First-principles data

| Crystal | Symmetry | Method | Result |
|---|---|---|---|
| Sc3BO6 | Cmc21, no. 36 | DFT-r2SCAN | bulk modulus 175 GPa |
| intermetallic Pd12Ga3Al | P4/mmm, no. 123 | DFT-r2SCAN | minimum palladium–aluminum bond distance d_min 2.73 Å; closest Pd–Pd contact distance 2.73 Å; minimum palladium–gallium bond distance d_min 2.74 Å |
| intermetallic In7Ga3 | P-1, no. 2 | DFT-r2SCAN | plasma frequency 6.16 eV; √⟨v_F²⟩ 9.89 ×10⁵ m/s; electrical resistivity times electron MFP 13.8 ×10⁻¹⁶ Ω m²; minimum plasma frequency 5.17 eV; ω_p,max 7.04 eV; product of resistivity and electron mean free path along the most favourable axis 11.3 ×10⁻¹⁶ Ω m² |
| europium manganese americium oxide (Eu3Mn2AmO8) | Amm2, no. 38 | r2SCAN+U | n(Am 6d) per atom summed over filled states 1.1; Am 6d-band center vs. E_F (occupied states) -4.32 eV; n(Am 5f) per atom summed over filled states 6.4; Am 5f-band center vs. E_F (occupied states) -0.65 eV; n(O 2p) per atom summed over filled states 4.9; O 2p-band center vs. E_F (occupied states) -4.07 eV |